Computed values

According to DFT (PBEsol), TiVC [Cm] has an incompressibility of 222 GPa. At the PET-OMat-S (machine-learned potential) level, InZr6Al [#123] shows an incompressibility of 93 GPa. At the DFT (PBEsol) level, Ge3Sn3C2 [#8] shows an incompressibility of 81 GPa. According to PET-OMAD-S (machine-learned potential), HfRuIrAl [#216] has an incompressibility of 218 GPa. According to DFT-LDA, Cs2AgCl7 [#139] has an incompressibility of 27 GPa. According to DFT (PBEsol), BaNi2Si2 [#12] has an incompressibility of 69 GPa. At the DFT (PBEsol) level, WTaMo4 [#65] shows an incompressibility of 278 GPa. According to MACE-MPA-0 (machine-learned potential), ScTiPt4Al2 [#123] (remark: doubtful: it relaxed to a cell whose proportions differ from the given one's by over 8%) has an incompressibility of 177 GPa.